Computed values

Calculations on the W_Hf substitutional defect near the interface of amorphous HfO2 on 1L WSe2 (layer: amorphous HfO2, distance from interface 1: 3.4 Å, bonded atoms: 6 O) with HISS (remark: one site in one model; the same calculation in HSE06 missed its lab check) yield an energy separation from the monolayer WSe2 VBM up to the (+2/+1) transition level of 0.38 eV and an energy separation from the monolayer WSe2 VBM up to the (+1/0) transition level of 1.18 eV.